clean copper (111) surface, ordered monolayer of the amine C18H39N (R-NH2 → RNH2*, R = octadecyl) by optB88-vdW on rev-vdW-DF2 geometries (remark: this kind of calculation missed its lab check) => packing density with the lowest energy per molecule (out of 3.64, 4.55 and 5.21) 3.64 molecules/nm²
adsorbate-free monoclinic HfO2(-111) surface, ordered monolayer of the thiol C6H6S (R-SH → RS* + H*, R = phenyl, H* on a surface anion) by r²SCAN+rVV10 on rev-vdW-DF2 geometries (remark: this kind of calculation missed its lab check; at one density or more, protons moved, so the layer isn't quite the equation's product) => packing density with the lowest energy per molecule (out of 2.29 and 4.58) 2.29 molecules/nm²